Calculated properties

hexagonal GaN, Zn-vacancy pair (ZnGa–VGa), N↑ − N↓ equivalent to 1 μB at q = +1 and 0 μB at q = 0
functional: HISS
remark: the same atoms are lower as another defect; this method missed its lab check
trap level E$_{t}$ − E$_{v}$ (0/1+): 1.56 eV
donor ionization energy (0/1+): 2.50 eV

HfZrO$_{4}$ in Pc, No. 7, Al-F pair (AlZr–FO), polar orthorhombic phase, Hf and Zr in alternate (001) planes, charge -1, spin 1/2, on the O site with 1 Hf and 2 Zr at a mean 2.11 Å, about C1 symmetry, nucleus: Zr with 6 O at 2.08 to 2.44 Å and 1 F at 2.47 Å, with the most spin
functional: PBEsol on HSE06 geometries
remark: hardly checked against measurements for such a metal; the orbital term is left out, and may be large; the isotropic part lacks core polarization
Zr-91 spin-dipolar hyperfine constant A$_{dip}$ (A∥ = A$_{iso}$ + 2A_dip): -11.4 MHz

MgZnO2 (Pmc21) with In on 12.5% of the Mg sites (2.6×10²¹ cm⁻³), ordered alloy, periodic array of neutral dopants, at the undoped r2SCAN lattice, no spin-orbit coupling
functional: TASK on r2SCAN geometries
remark: not checked against measurements
VBM shift upon doping, with host-core alignment: -0.059 eV
valence-band-edge spectral weight after doping: 96 %
projection of the VBM state onto In: 0.6 %
CBM shift upon doping, with host-core alignment: -0.734 eV
spectral weight retained by the conduction band edge: 89 %
In share of the CB edge: 17 %

wurtzite AlN in P6$_{3}$mc, No. 186, Ni incorporated on the Al sublattice (NiAl), charge state +1, S = 1, approximately C_3v symmetry
functional: r2SCAN on HSE06 geometries
remark: may be spin-contaminated
integrated spin density summed over all Al sites: 0.07 electrons
integrated spin density summed over all N sites: 0.54 electrons
integrated spin density summed over all Ni sites: 1.40 electrons